1. hexagonal Ta<sub>2</sub>NiGa<sub>3</sub> (No. 194): r2SCAN states at the Fermi level per eV per atom of its element (Ta 5d) 0.55, states at the Fermi level per eV per atom of its element (Ni 3d) 0.47, states at the Fermi level per eV per atom of its element (Ga 4s) 0.007, states at the Fermi level per eV per atom of its element (Ga 4p) 0.088
2. orthorhombic V<sub>2</sub>NiGa (No. 71): r2SCAN states at the Fermi level per eV per atom of its element (V 3d) 0.83, states at the Fermi level per eV per atom of its element (Ni 3d) 0.54, states at the Fermi level per eV per atom of its element (Ga 4s) 0.036, states at the Fermi level per eV per atom of its element (Ga 4p) 0.25